Simulation summary

δ′-dititanium nitride, substitutional silicon impurity at the titanium site, 5% Si / r²SCAN / a-axis length: 4.116 Å / length of lattice vector c: 8.765 Å / average nearest-neighbor distance at the 3-coordinate dopant site: 1.951 Å / atomic volume change ΔΩ/Ω<sub>0</sub>: -1.607 %
tetragonal Nb<sub>4</sub>WGe<sub>3</sub> in I4/mcm, No. 140 / GGA-PBEsol / bulk modulus B: 209 GPa
monoclinic W<sub>2</sub>Mo<sub>3</sub>S<sub>10</sub> in Cm, No. 8 / rVV10 (remark: doubtful) / conduction-band effective mass: 0.71 m_0
rhombohedral MnZn<sub>2</sub>WO<sub>6</sub> in R3, No. 146, neutral antisite manganese on the zinc sublattice (6-fold site), 40-atom cell, from the pure elements / r²SCAN+rVV10 (remark: not the ground state; doubtful: it includes the strain energy of another functional's geometry) / E<sub>f</sub>: -0.89 eV